First-principles data

bilayer of α-In2Se3-type In2S3 (fourfold side down) on α-In2Se3-type In2S3 (fourfold side up) sliding from AcBbA BaAcB to AcBbA CbBaC stacking, sites lettered from the bottom, anions in capitals
functional: optB86b-vdW
remark: not checked against measurements; a layer's own planes slip at some shifts, so it may keep its form only by symmetry; sensitive to the choice of valence shells
interlayer binding energy (in AcBbA CbBaC stacking): 19.02 meV/Å²
peak interlayer shear stress (out of AcBbA CbBaC stacking): 372 MPa

5-layer stack of WSe2 in AbA BcB CbC BcB CaC stacking, sites lettered from the bottom, anions in capitals
functional: r²SCAN+rVV10
remark: not checked against measurements
interlayer binding energy per van der Waals gap: 22.21 meV Å⁻²
electrostatic potential offset between vacuum plateaus (top minus bottom): -95.6 mV
out-of-plane 2D polarisation (positive upwards): -0.846 pC/m